First-principles data

Crystal  Space group  Case  Functional  me* [mₑ]
CdTeMoO6  P-421m  sheet, 2 layers  PBE+D3(BJ)  1.11
CuAg3O2  R-3m, #166  -  r2SCAN  1.41
Zr2SnPtS8  C2/m, #12  -  r2SCAN+D3(BJ)  0.53
ordered ZnTe0.75Se0.25  P-43m, #215  -  PBEsol  0.09
CdI2-type hafnium(IV) sulfide  -  freestanding sheet, 1 layer  PBE+D3(BJ)  0.42
CsPbI2Cl  P4/mmm  -  PBE+D3(BJ)  0.17
HfPtS4  P2/m, #10  -  GLLB-SC  0.44
Cs2AgAuI3Cl3  Fmm2, #42  -  PBE  0.56